Simulation summary

At the optB88-vdW level, TaYAs [I4/mmm] ((001)-plane biaxial strain: +2.25%, cell clamped out of plane) shows a density of states N(E) averaged over approximately E_F ± 0.2 eV of 0.671 states/eV per atom, a ΔE vs. the undeformed cell of 17.96 meV atom⁻¹ and a mean biaxial stress (tension positive) of 5.937 GPa. At the MACE-MPA-0 (machine-learned potential) level, NiCu2Pt6Co3 [C2/m] shows an average volume per atom of 14 Å³/atom. At the HSE12s level, HgSrSi [P63/mmc] shows a lowest Γ-point phonon frequency excluding acoustic modes (imaginary reported as negative) of 53.45 cm⁻¹. At the hybrid DFT (HSE06) level, Cu3AgNi [Imm2] (under biaxial strain of +1.5% in the (001) plane) shows a theoretical E_gap of 0.0 eV. At the PET-OMAD-S (machine-learned potential) level, BaLi4As2 [R-3m] shows an average volume per atom of 20 Å³/atom. At the PET-OMat-S (machine-learned potential) level, ScGaAlN3 [P3m1] shows a G_Hill of 124.9 GPa, a polycrystalline Young's modulus (Hill) of 313.4 GPa, a second-order elastic constant C11 of 432.7 GPa, a second-order elastic constant C12 of 127.0 GPa, a second-order elastic constant C13 of 83.51 GPa and a second-order elastic constant C33 of 465.9 GPa. At the DFT (PBEsol) level, KSbTe2 [R3m] shows a m_e* of 0.14 m0. According to hybrid DFT (HSE06), ZnHg2MgSe4 [R3m] (uniaxial [0001] strain of +2.4%) has a theoretical E_gap of 0.9 eV. At the SevenNet-l3i5 (machine-learned potential) level, GeSn9 [R3m] (under biaxial strain of +3% in the (0001) plane) shows a lowest Γ-point phonon frequency excluding acoustic modes (imaginary reported as negative) of 18.37 cm⁻¹. At the DFT (r2SCAN) level, Sr2Sb2O2S3 [C2/m] (+1.2% biaxial strain in the (001) plane) (remark: without LO-TO splitting) shows a highest phonon wavenumber at q = 0 (without LO–TO splitting) of 644 cm⁻¹. According to WC, Ag2ZnCl4 [I-4] has a harmonic average of the effective mass of holes over crystal directions of 2.352 m0. According to DFT-LDA, GaAlTe2 [Cm] has an average volume per atom of 29 Å³/atom.